Calculated properties

r²SCAN+rVV10 gives KAg2BiS3 (010) (space group P-1, no. 2) a specific surface energy of 0.36 J m⁻².